{"formula": "Rh-Zn compound Rh8Zn", "sg": "I4/mmm, No. 139", "xc": "r²SCAN", "optical absorption per unit volume of a small spherical particle in water between 400 and 700 nm [μm²/μm³]": 8.1, "optical absorption per unit volume of a small spherical particle in water between 700 and 1350 nm [μm²/μm³]": 1.7}
{"formula": "magnesium nickel silicide (MgNiSi2)", "sg": "P21/m, No. 11", "xc": "r²SCAN", "optical absorption per unit volume of a small spherical particle in water between 400 and 700 nm [μm²/μm³]": 13, "optical absorption per unit volume of a small spherical particle in water between 700 and 1350 nm [μm²/μm³]": 7.6}
{"formula": "Ca-Pd-Au compound CaPd5Au6", "sg": "Cmmm, No. 65", "xc": "r²SCAN", "optical absorption per unit volume of a small spherical particle in water between 400 and 700 nm [μm²/μm³]": 19, "optical absorption per unit volume of a small spherical particle in water between 700 and 1350 nm [μm²/μm³]": 6.3}
{"formula": "Pt-Ag-In compound Pt2AgIn4", "sg": "R-3m, No. 166", "xc": "r²SCAN", "optical absorption per unit volume of a small spherical particle in water between 400 and 700 nm [μm²/μm³]": 22, "optical absorption per unit volume of a small spherical particle in water between 700 and 1350 nm [μm²/μm³]": 3.5}
{"formula": "bcc tin", "sg": "Im-3m, No. 229", "xc": "r²SCAN", "optical absorption per unit volume of a small spherical particle in water between 400 and 700 nm [μm²/μm³]": 3.4, "optical absorption per unit volume of a small spherical particle in water between 700 and 1350 nm [μm²/μm³]": 1.1}
{"formula": "magnesium nickel iridium carbide (MgNi2IrC)", "sg": "P4/mmm, No. 123", "xc": "r²SCAN", "optical absorption per unit volume of a small spherical particle in water between 400 and 700 nm [μm²/μm³]": 19, "optical absorption per unit volume of a small spherical particle in water between 700 and 1350 nm [μm²/μm³]": 6.0}
{"formula": "Mg-Pd-Al compound MgPd5Al2", "sg": "Pbam, No. 55", "xc": "r²SCAN", "optical absorption per unit volume of a small spherical particle in water between 400 and 700 nm [μm²/μm³]": 21, "optical absorption per unit volume of a small spherical particle in water between 700 and 1350 nm [μm²/μm³]": 3.6}
{"formula": "magnesium hafnium zirconium nitride (MgHfZr2N4)", "sg": "P2/m, No. 10", "xc": "r²SCAN", "optical absorption per unit volume of a small spherical particle in water between 400 and 700 nm [μm²/μm³]": 34, "optical absorption per unit volume of a small spherical particle in water between 700 and 1350 nm [μm²/μm³]": 10}
{"formula": "Y3Pt4Sn4", "sg": "Immm", "xc": "r²SCAN", "optical absorption per unit volume of a small spherical particle in water between 400 and 700 nm [μm²/μm³]": 17, "optical absorption per unit volume of a small spherical particle in water between 700 and 1350 nm [μm²/μm³]": 6.5}
{"formula": "yttrium platinum silicide (YPt5Si)", "sg": "P4/mmm, No. 123", "xc": "r²SCAN", "optical absorption per unit volume of a small spherical particle in water between 400 and 700 nm [μm²/μm³]": 9.4, "optical absorption per unit volume of a small spherical particle in water between 700 and 1350 nm [μm²/μm³]": 3.8}
{"formula": "Ba-Ga-Bi compound BaGaBi", "sg": "P63mc, No. 186", "xc": "r²SCAN+rVV10", "optical absorption per unit volume of a small spherical particle in water between 400 and 700 nm [μm²/μm³]": 11, "optical absorption per unit volume of a small spherical particle in water between 700 and 1350 nm [μm²/μm³]": 4.5}
{"formula": "Zn2Ga", "sg": "Pnma", "xc": "r²SCAN", "optical absorption per unit volume of a small spherical particle in water between 400 and 700 nm [μm²/μm³]": 5.8, "optical absorption per unit volume of a small spherical particle in water between 700 and 1350 nm [μm²/μm³]": 2.9}
{"formula": "zirconium osmium nitride (Zr4Os2N)", "sg": "Fd-3m, No. 227", "xc": "r²SCAN", "optical absorption per unit volume of a small spherical particle in water between 400 and 700 nm [μm²/μm³]": 12, "optical absorption per unit volume of a small spherical particle in water between 700 and 1350 nm [μm²/μm³]": 3.7}
{"formula": "PdAuAl2", "sg": "P4/mmm", "xc": "r²SCAN", "optical absorption per unit volume of a small spherical particle in water between 400 and 700 nm [μm²/μm³]": 15, "optical absorption per unit volume of a small spherical particle in water between 700 and 1350 nm [μm²/μm³]": 5.6}
{"formula": "silver gold tin selenide (AgAuSnSe4)", "sg": "Imma, No. 74", "xc": "r²SCAN+rVV10", "optical absorption per unit volume of a small spherical particle in water between 400 and 700 nm [μm²/μm³]": 15, "optical absorption per unit volume of a small spherical particle in water between 700 and 1350 nm [μm²/μm³]": 9.9}
{"formula": "Pd-Ag-Au compound Pd5Ag5Au2", "sg": "C2/m, No. 12", "xc": "r²SCAN", "optical absorption per unit volume of a small spherical particle in water between 400 and 700 nm [μm²/μm³]": 21, "optical absorption per unit volume of a small spherical particle in water between 700 and 1350 nm [μm²/μm³]": 5.7}
{"formula": "hafnium palladium arsenide (HfPdAs2)", "sg": "P4/nmm, No. 129", "xc": "r²SCAN", "optical absorption per unit volume of a small spherical particle in water between 400 and 700 nm [μm²/μm³]": 14, "optical absorption per unit volume of a small spherical particle in water between 700 and 1350 nm [μm²/μm³]": 3.7}
{"formula": "Sr-Rh-Ga compound SrRhGa6", "sg": "P4/mmm, No. 123", "xc": "r²SCAN", "optical absorption per unit volume of a small spherical particle in water between 400 and 700 nm [μm²/μm³]": 17, "optical absorption per unit volume of a small spherical particle in water between 700 and 1350 nm [μm²/μm³]": 4.9}
{"formula": "CuAuZn", "sg": "I4mm", "xc": "r²SCAN", "optical absorption per unit volume of a small spherical particle in water between 400 and 700 nm [μm²/μm³]": 30, "optical absorption per unit volume of a small spherical particle in water between 700 and 1350 nm [μm²/μm³]": 1.4}
{"formula": "yttrium scandium sulfide (Y3Sc2S7)", "sg": "Cm, No. 8", "xc": "r²SCAN", "optical absorption per unit volume of a small spherical particle in water between 400 and 700 nm [μm²/μm³]": 1.8, "optical absorption per unit volume of a small spherical particle in water between 700 and 1350 nm [μm²/μm³]": 9.3}
{"formula": "MnRuAs", "sg": "P-62m", "xc": "r²SCAN", "optical absorption per unit volume of a small spherical particle in water between 400 and 700 nm [μm²/μm³]": 9.9, "optical absorption per unit volume of a small spherical particle in water between 700 and 1350 nm [μm²/μm³]": 4.2}
{"formula": "Pd3GeSe", "sg": "Pmc21, No. 26", "xc": "r²SCAN", "optical absorption per unit volume of a small spherical particle in water between 400 and 700 nm [μm²/μm³]": 18, "optical absorption per unit volume of a small spherical particle in water between 700 and 1350 nm [μm²/μm³]": 5.5}
{"formula": "α-MnAs", "sg": "P63/mmc", "xc": "r²SCAN", "optical absorption per unit volume of a small spherical particle in water between 400 and 700 nm [μm²/μm³]": 23, "optical absorption per unit volume of a small spherical particle in water between 700 and 1350 nm [μm²/μm³]": 6.0}
{"formula": "Sc-Rh-Sn compound ScRh4Sn3", "sg": "I4/mmm, No. 139", "xc": "r²SCAN", "optical absorption per unit volume of a small spherical particle in water between 400 and 700 nm [μm²/μm³]": 14, "optical absorption per unit volume of a small spherical particle in water between 700 and 1350 nm [μm²/μm³]": 6.5}
{"formula": "Sc-Zr-Ga compound Sc2ZrGa", "sg": "P4/mmm, No. 123", "xc": "r²SCAN", "optical absorption per unit volume of a small spherical particle in water between 400 and 700 nm [μm²/μm³]": 16, "optical absorption per unit volume of a small spherical particle in water between 700 and 1350 nm [μm²/μm³]": 5.4}
{"formula": "Y-Ni-Cu compound Y2NiCu", "sg": "Amm2, No. 38", "xc": "r²SCAN", "optical absorption per unit volume of a small spherical particle in water between 400 and 700 nm [μm²/μm³]": 22, "optical absorption per unit volume of a small spherical particle in water between 700 and 1350 nm [μm²/μm³]": 5.8}
{"formula": "Zn-Ga compound Zn7Ga", "sg": "I4/mmm, No. 139", "xc": "r²SCAN", "optical absorption per unit volume of a small spherical particle in water between 400 and 700 nm [μm²/μm³]": 6.4, "optical absorption per unit volume of a small spherical particle in water between 700 and 1350 nm [μm²/μm³]": 0.31}
{"formula": "strontium calcium fluoride (SrCa2F)", "sg": "Fd-3m, No. 227", "xc": "r²SCAN+rVV10", "optical absorption per unit volume of a small spherical particle in water between 400 and 700 nm [μm²/μm³]": 74, "optical absorption per unit volume of a small spherical particle in water between 700 and 1350 nm [μm²/μm³]": 14}
{"formula": "MgZrIr2", "sg": "Fm-3m", "xc": "r²SCAN", "optical absorption per unit volume of a small spherical particle in water between 400 and 700 nm [μm²/μm³]": 17, "optical absorption per unit volume of a small spherical particle in water between 700 and 1350 nm [μm²/μm³]": 3.4}
{"formula": "LaMg3", "sg": "P63/mmc", "xc": "r²SCAN", "optical absorption per unit volume of a small spherical particle in water between 400 and 700 nm [μm²/μm³]": 23, "optical absorption per unit volume of a small spherical particle in water between 700 and 1350 nm [μm²/μm³]": 5.5}
{"formula": "Ti3Ni2RhGa3", "sg": "P-62m", "xc": "r²SCAN", "optical absorption per unit volume of a small spherical particle in water between 400 and 700 nm [μm²/μm³]": 11, "optical absorption per unit volume of a small spherical particle in water between 700 and 1350 nm [μm²/μm³]": 3.7}
{"formula": "Ca-Ag-Sn compound Ca5Ag2Sn", "sg": "I4/mcm, No. 140", "xc": "r²SCAN", "optical absorption per unit volume of a small spherical particle in water between 400 and 700 nm [μm²/μm³]": 35, "optical absorption per unit volume of a small spherical particle in water between 700 and 1350 nm [μm²/μm³]": 8.0}